With r2SCAN, we obtain for the hafnium rhodium silicide Hf₃Rh₂Si₃ in Cmcm a DOS at the Fermi level of 0.55 per eV per atom.
Calculations on La2Rh3Bi5 in Cmc21 with r2SCAN+rVV10 yield a DOS at the Fermi level of 0.39 per eV per atom.
Calculations on the Zr-Ru-Cu compound Zr₂RuCu in P4/mmm with r2SCAN yield a DOS at the Fermi level of 0.73 per eV per atom.
With r2SCAN, we obtain for the La-Mg-Ni compound La₂₃Mg₄Ni₇ in P6₃mc a DOS at the Fermi level of 1.05 per eV per atom.
With r2SCAN, we obtain for the Y-Cu-Al compound Y₂Cu₁₅Al₂ in R3̄m a DOS at the Fermi level of 0.49 per eV per atom.
Calculations on the Ca-Rh-Ga compound Ca₃RhGa₂ in Pnma with r2SCAN yield a DOS at the Fermi level of 0.60 per eV per atom.
Calculations on the Sr-Sc-Sn compound Sr₃ScSn₆ in R3̄c with r2SCAN yield a DOS at the Fermi level of 0.55 per eV per atom.
Calculations on the ytterbium tin germanide Yb₂SnGe₂ in P4/mbm with r2SCAN yield a DOS at the Fermi level of 0.74 per eV per atom.
With r2SCAN, we obtain for LaCoSn3 in Cmmm a DOS at the Fermi level of 0.50 per eV per atom.
With r2SCAN, we obtain for ScNi2Zn in I4/mmm a DOS at the Fermi level of 0.69 per eV per atom.
With r2SCAN, we obtain for the V-W compound VW in Cmmm a DOS at the Fermi level of 0.94 per eV per atom.
With r2SCAN, we obtain for the Ac-Ag-Hg compound AcAgHg in P6̄m2 a DOS at the Fermi level of 0.56 per eV per atom.
With r2SCAN, we obtain for the Ti-Pt-Ga compound TiPt₁₂Ga₃ in P4/mmm a DOS at the Fermi level of 0.60 per eV per atom.
Calculations on the Mg-Ni-Al compound Mg₅Ni₆Al in Immm with r2SCAN yield a DOS at the Fermi level of 0.34 per eV per atom.
Calculations on the Ta-Mn-Ga compound Ta₆MnGa₂ in P6̄2m with r2SCAN yield a DOS at the Fermi level of 0.51 per eV per atom.
Calculations on the thorium arsenide ThAs in Pm3̄m with r2SCAN yield a DOS at the Fermi level of 0.51 per eV per atom.
With r2SCAN, we obtain for the titanium germanide Ti₅Ge₃ in I4/mcm a DOS at the Fermi level of 0.71 per eV per atom.
Calculations on Cs₃Pu₃SbSe₈ in R3̄m with r2SCAN+rVV10 yield a DOS at the Fermi level of 0.65 per eV per atom.
Calculations on the Ba-Pt-Zn-Sn compound Ba₂Pt₄Zn₃Sn in P4̄m2 with r2SCAN yield a DOS at the Fermi level of 0.43 per eV per atom.
With r2SCAN, we obtain for Ti₄CNS₂ in P3̄m1 a DOS at the Fermi level of 0.42 per eV per atom.
Calculations on the La-Cu-Zn compound LaCu₃Zn₂ in Cmmm with r2SCAN yield a DOS at the Fermi level of 0.52 per eV per atom.
With r2SCAN+rVV10, we obtain for Y5SiSe5 in C2/m a DOS at the Fermi level of 0.20 per eV per atom.
Calculations on ScZr2Zn9 in R-3m with r2SCAN yield a DOS at the Fermi level of 0.44 per eV per atom.
Calculations on the Cr-Fe compound CrFe in Cmme with r2SCAN yield a DOS at the Fermi level of 0.67 per eV per atom.
With r2SCAN, we obtain for BaMgAu4Ga2 in R-3m a DOS at the Fermi level of 0.39 per eV per atom.
Calculations on the hafnium titanium nickel antimonide Hf₃Ti₃NiSb₂ in P6̄2m with r2SCAN yield a DOS at the Fermi level of 0.67 per eV per atom.
With r2SCAN, we obtain for ordered Hf₀.₅Zr₀.₅Pt in Amm2 a DOS at the Fermi level of 0.38 per eV per atom.
Calculations on U3Hf2ZrN6 in C2/m with r2SCAN yield a DOS at the Fermi level of 0.35 per eV per atom.
With r2SCAN, we obtain for the Ho-Hg compound HoHg₂ in P6/mmm a DOS at the Fermi level of 0.50 per eV per atom.
With r2SCAN, we obtain for the thulium rhodium germanide TmRh₂Ge₂ in I4/mmm a DOS at the Fermi level of 0.46 per eV per atom.
With r2SCAN, we obtain for the Pt-Cu-Au compound PtCu₂Au₂ in Cmmm a DOS at the Fermi level of 0.32 per eV per atom.
Calculations on the Mn-Ni-Sn compound MnNi₁₂Sn₃ in P4/mmm with r2SCAN yield a DOS at the Fermi level of 0.65 per eV per atom.